Q: What does r2SCAN with hybrid band edges give for InGaAs$_{2}$ with a Ba$_{0.6}$Al$_{0.4}$O$_{1.2}$ overlayer (remark: a learned potential made the glass; this method failed its lab check)?
A: The conduction-band offset ΔE$_{c}$ (Ba$_{0.6}$Al$_{0.4}$O$_{1.2}$ minus InGaAs$_{2}$) is 2.666 eV and the valence-band offset ΔE$_{v}$ (barrier for holes from InGaAs$_{2}$ into Ba$_{0.6}$Al$_{0.4}$O$_{1.2}$) is 2.172 eV.

Q: What does a dielectric-dependent hybrid + SOC give for the KTa$_{0.5}$Nb$_{0.5}$O$_{3}$/BaTiO$_{3}$ interface (substrate: BaTiO$_{3}$(001)) (remark: this method failed a lab check: barrier for electrons)?
A: The conduction band discontinuity ΔE$_{c}$ (positive if higher in BaTiO$_{3}$) is 0.133 eV.

Task: estimate the r2SCAN+rVV10 result for fcc Ni (100) on rock-salt LiF (100) (remark: this method failed a lab check: work of separation).
Answer: work of separation W$_{sep}$ 0.43 J m⁻²

Q: What does HSE06 + SOC give for the GaAs/In$_{0.0625}$Al$_{0.25}$Ga$_{0.6875}$As$_{0.5}$P$_{0.5}$ interface (substrate: GaAs(001))?
A: The conduction band discontinuity ΔE$_{c}$ (positive if higher in In$_{0.0625}$Al$_{0.25}$Ga$_{0.6875}$As$_{0.5}$P$_{0.5}$) is 0.270 eV, the valence band discontinuity ΔE$_{v}$ (positive if higher in GaAs) is 0.315 eV, the calculated band gap of GaAs is 1.304 eV and the calculated band gap of In$_{0.0625}$Al$_{0.25}$Ga$_{0.6875}$As$_{0.5}$P$_{0.5}$ is 1.889 eV.

Q: What does r2SCAN+rVV10 give for trigonal Pr$_{2}$O$_{3}$ (0001) on β-BaCu$_{4}$S$_{3}$ (010)?
A: The work of separation W$_{sep}$ is 0.52 J m⁻², the shortest interfacial contact distance is 2.80 Å and the dipole potential step across the interface is 0.41 eV.

Q: What does r²SCAN give for crystalline RuTc on amorphous HfSiO4 (remark: a learned potential made the glass; this method failed its lab check)?
A: The effective gate work function φ$_{m}$,eff is 4.774 eV.

Task: estimate the r2SCAN+rVV10 with HSE06 band edges result for Fm-3m ZrO2(111) on R-3m AgScO2(0001).
Answer: valence band discontinuity ΔE$_{v}$ (positive if higher in ZrO$_{2}$) -3.14 eV and conduction band discontinuity ΔE$_{c}$ (positive if higher in ZrO$_{2}$) -1.67 eV

Q: What does a dielectric-dependent hybrid + SOC give for the SrSnO$_{3}$/BaTiO$_{3}$ interface (substrate: La$_{0.5}$Bi$_{0.5}$ScO$_{3}$(001)) (remark: this method failed a lab check: barrier for electrons)?
A: The conduction band discontinuity ΔE$_{c}$ (positive if higher in BaTiO$_{3}$) is -0.211 eV.

Task: estimate the r2SCAN+rVV10 result for cubic TbHg (100) on orthorhombic Rb$_{2}$Se$_{3}$ (010).
Answer: shortest interfacial contact distance 2.71 Å and dipole potential step across the interface 1.95 eV

Q: What does r2SCAN+rVV10 give for Fd-3m SrPd2(110) on Pm-3m Sc3InN(110)?
A: The work of separation W$_{sep}$ is 2.59 J m⁻², the shortest interfacial contact distance is 2.61 Å and the work function of SrPd$_{2}$ minus that of Sc$_{3}$InN is 0.98 eV.

Task: estimate the r2SCAN+rVV10 result for MAX-phase Zr$_{2}$InN (0001) on cubic ScPt$_{3}$ (111).
Answer: work of separation W$_{sep}$ 4.93 J m⁻², shortest interfacial contact distance 2.69 Å and work function of Zr$_{2}$InN minus that of ScPt$_{3}$ -0.38 eV

Q: What does r2SCAN+rVV10 give for C2/c Nb2O5(100) on Pnma YScO3(110)?
A: The work of separation W$_{sep}$ is 1.84 J m⁻², the shortest interfacial contact distance is 1.98 Å and the dipole potential step across the interface is 2.15 eV.

Q: What does r2SCAN+rVV10 with HSE06 band edges give for ML InSe/Cu (110) (remark: this method failed a lab check: a barrier's change between two contacts, against spectra)?
A: The Schottky barrier height for electrons is 0.143 eV and the Schottky barrier height for holes is 2.269 eV.

Q: What does dielectric-dependent PBE0 give for amorphous Ba2Sc2O5 on SiGe3 (remark: a learned potential made the glass; this method failed its lab check)?
A: The calculated electronic band gap of the insulating layer is 4.741 eV.

Q: What does r2SCAN+rVV10 with HSE06 band edges give for cubic CdTe (110) on a tetragonal InGaSb$_{2}$ (100) [zincblende (110)] substrate (remark: not checked against measurements)?
A: The valence band discontinuity ΔE$_{v}$ (positive if higher in CdTe) is -0.87 eV and the conduction band discontinuity ΔE$_{c}$ (positive if higher in CdTe) is 0.31 eV.

Task: estimate the r2SCAN+rVV10 with HSE06 band edges result for α-CdP$_{2}$ (100) on an orthorhombic CaTiO$_{3}$ (010) substrate.
Answer: valence band discontinuity ΔE$_{v}$ (positive if higher in CdP$_{2}$) 1.81 eV and conduction band discontinuity ΔE$_{c}$ (positive if higher in CdP$_{2}$) 0.00 eV